Simulation summary

crystal	symmetry	system	theory	result
Fe2Zn2OTe3	P-4m2, #115	(100) slab	DFT (r2SCAN)	E_surf 0.24 J m⁻²
HgTi3C2	P6_3/mmc, #194	-	DFT (r2SCAN)	mass per unit volume 7.73 g/cm³; cohesion energy 5.77 eV per atom; total density of states (TDOS) at EF 0.338 per eV per atom
ZnYAsO	P4/nmm, #129	-	r²SCAN+rVV10	mass per unit volume 6.00 g/cm³; energy above the lowest-energy combination of other phases -39 meV per atom; cohesion energy 5.05 eV per atom
TaCu2	P6/mmm	(10-12) surface	DFT (r2SCAN)	E_surf 2.41 J m⁻²